{"compound": "unsupported 6-cation-layer HfO2 (100) slab cleaved from the monoclinic P21/c phase", "system": "double-sided H2O adsorption, 2 per side per 27 Å² cell", "method": "one-shot HSE06 on r2SCAN+rVV10 orbitals and geometries", "remark": "not checked against measurements; sensitive to the arrangement of H", "ionisation energy change ΔIE from the bare film (bulk band-edge reference, two-face average) [eV]": -0.77}
{"compound": "isolated slab with 8 metal-atom layers built from bulk P42/nmc ZrO2 in the (112) orientation", "system": "3 adsorbed HF per face per 37 Å² surface unit cell, indices based on a 3.6 × 3.6 × 5.2 Å unit cell", "method": "one-shot HSE06 on r2SCAN+rVV10 orbitals and geometries", "remark": "not checked against measurements; it may have no barrier to the lower form; sensitive to the arrangement of H; only metastable", "ionisation energy change ΔIE from the bare film (bulk band-edge reference, two-face average) [eV]": 1.73}